BaSrIn [F-43m] by PBEsol => volume 45.0 Å³ per atom
Ba4PBiO [I4mm], Se_Bi center, 1 of 5 replaced by r2SCAN => substitution energy -0.94 eV
Ga2SiSe [I-42d] by PBEsol => elastic constant C33 96.50 GPa, elastic constant C44 41.99 GPa, highest zone-centre vibration of the computed cell 407.2 cm⁻¹, Poisson's ratio (Hill average) 0.276, longitudinal speed of sound in a polycrystal 4.953 km/s, transverse speed of sound in a polycrystal 2.754 km/s
Sc6Cu5Zn [Cmmm] by HISS => density of states within about 0.4 eV of the Fermi level 0.501 states/eV per atom
Ti4RhAl3 [P1] by PBEsol => density 5.006 g/cm³, mean distance to the nearest neighbour 2.662 Å, mean distance from Rh to its 12 nearest neighbours 2.765 Å
ScPt4In3 [C2/m] by r2SCAN (remark: doubtful: the cells may differ in a second way, such as a distortion that only some of them made, so their differences needn't come from the stated change) => density of states within about 0.4 eV of the Fermi level 0.343 states/eV per atom
ordered NbSnTe0.5S2.5Se [Cm] by r2SCAN+rVV10 => mean distance from S to its nearest neighbour 2.447 Å, mean distance from Te to its nearest neighbour 2.749 Å
VSnPt2Se8 [C2/m] by LDA (remark: doubtful: differences from other cells or methods may come from unequal k-meshes, smearings or other settings) => spin polarisation near the Fermi level 43.22 %
Sc2SbSe [P-6m2], (11-20) slab, 5.9 Å slab by r2SCAN+SOC => density of states within about 0.2 eV of the Fermi level 0.516 states/eV per atom
GeNb2SiSb2 [P-4m2] by TM => density of states within about 0.4 eV of the Fermi level 0.239 states/eV per atom
NbCo2 [Fd-3m], Fe_Nb center, 1 of 8 replaced by PBEsol => substitution energy 0.74 eV
Mo2Ga2C [P63/mmc], Al_Ga center, 1 of 16 replaced by r2SCAN+D3(BJ)-ATM => density of states within about 0.4 eV of the Fermi level 0.391 states/eV per atom